Compound, Space group, Case, Functional, Remark, Result
TaNbCN, Pmma, -, DFT (PBEsol), -, min. optical phonon freq. at Γ (imag. as negative) 130.3 cm⁻¹; λ_ep 0.525; mean free path of electrons at 300 K 5.470 nm
trigonal Pt2CuB, P-3m1, with the lattice vectors of Pt2AgB, DFT (PBEsol), -, mean density of states in a window of roughly ±0.2 eV centred on E_F 0.274 states/eV per atom; mean Fermi velocity ⟨v_F⟩ 6.345 10⁵ m/s; ħω_p (directional average) 4.992 eV; unscreened plasma energy in the basal plane 4.594 eV; c-axis Drude plasma frequency 5.706 eV; direction-averaged ρλ 14.26 10⁻¹⁶ Ω m²
Na2Ga2SeTe3, C2, -, HSE06 hybrid DFT, -, atomic volume 32.2 Å3/atom
GaAlAs2, P3m1, -, PBEsol+D3(BJ), -, computed E_g (direct) 0.655 eV
monoclinic La4Ga4O4Se3S5, Pm, -, HSE06 hybrid DFT, -, heat of formation -2.02 eV/atom
orthorhombic Ti2BN, Cmcm, -, HSE06 hybrid DFT, -, computed bandgap 0.00 eV
monoclinic Zn2SiGeN4, Pc, -, DFT-LDA, doubtful: it includes the strain energy of another functional's geometry, excess enthalpy over a mechanical mixture of Pna21 ZnSiN2 and Pna21 ZnGeN2 1.516 meV atom⁻¹
tetragonal TaTi2Al4, I4/mmm, -, optB88-vdW, -, atomic volume 16.3 Å3/atom
monoclinic In2Ga2AsP2Sb, P2, (100) plane strained biaxially by -2%, r2SCAN meta-GGA, -, a 5.990 Å; lattice parameter b 5.813 Å; lattice constant c 5.772 Å; calculated density 5.186 g/cc; average nearest-neighbor distance 2.476 Å; shortest In–neighbor distance in the first coordination shell 2.556 Å
trigonal VSTe, P3m1, -, HSE06+D3(BJ), doubtful, second-order elastic constant C44 14.78 GPa; Poisson's ratio (Voigt–Reuss–Hill average) 0.324
BaSr2Ca2O5, C2/m, -, HSE06 hybrid DFT, doubtful: it includes the strain energy of another functional's geometry, excess enthalpy over a mechanical mixture of C2/m BaSr4O5 and C2/m BaCa4O5 14.20 meV atom⁻¹
BaAuO4, P-1, on the lattice of BaCuO4, HSE06 hybrid DFT, -, computed E_g (direct) 2.225 eV